Computed values

At the GW (G0W0@PBE) level, tetragonal PbTiO3 in P4mm (-0.8% uniaxial strain along [001]) (remark: doubtful: the step to a band edge, which was taken from another method's bands, may not hold here) shows a calculated bandgap of 3.78 eV. At the LDA level, CoGeH3 in Cmcm (at 4 GPa) shows a calculated bandgap of 0.00 eV. At the HSE06@PBE level, Sr2HfZrO6 in P4/mmm shows a calculated bandgap of 5.29 eV. According to HSEsol, AlSc3N4 in Cmmm (+0.8% (001) biaxial strain) has a calculated bandgap of 1.27 eV.